Computed values

Cl/1H-WS2 (one Cl atom, free-standing monolayer, one top-side V_S) by RPBE-D3(0) on r²SCAN+rVV10 geometries (remark: r2SCAN+rVV10 missed the one such barrier measured; bonds of the sheet break open; partly strain, at r2SCAN+rVV10's lattice constant) -> energy of the membrane-crossing transition state relative to the separated atom and sheet 5.11 eV, relative energy at the transition state for passing through the sheet (reference ½ Cl2) 6.41 eV, ΔETS (permeation, pristine-sheet adatom reference) 5.95 eV
lone lead adatom on suspended monolayer graphene with a subnanometre one-ring pore (six C atoms removed) whose 6 edge atoms are each capped by one fluorine atom by r²SCAN+rVV10 (remark: this method missed its lab check) -> penetration transition-state energy vs. free atom 0.24 eV, saddle-point energy for Pb permeation through the sheet, relative to bulk Pb 3.34 eV, energy at the through-sheet saddle point with respect to an adatom on the defect-free sheet 0.71 eV